DFT results

TaS2, sheet / optB88-vdW / work function: 5.30 eV
NbO2, sheet, uniaxial strain εxx = -1.6%, x ∥ shortest lattice vector / rev-vdW-DF2 (remark: doubtful: the cells may differ in a second way, such as a distortion that only some of them made, so their differences needn't come from the stated change) / work function: 7.65 eV
HfZrSb2ICl, sheet / r2SCAN meta-GGA / work function: 4.65 eV
FeI2, sheet, uniaxial strain εxx = +2%, x ∥ shortest lattice vector / DFT-LDA / work function: 5.10 eV
Mo2V2Se3Te5, sheet / r2SCAN meta-GGA (remark: doubtful) / work function: 4.85 eV
Fe2PCl, sheet, uniaxial strain εxx = -1%, x ∥ shortest lattice vector / DFT (PBE) (remark: doubtful: the cells may differ in a second way, such as a distortion that only some of them made, so their differences needn't come from the stated change) / work function: 5.49 eV
W2Mo2STe7, sheet, biaxial in-plane strain ε = +2.25% / DFT-LDA (remark: doubtful) / work function: 4.77 eV
MoVS4, sheet, +0.8% in-plane uniaxial strain perpendicular to the shortest lattice vector / PW91 / work function: 5.93 eV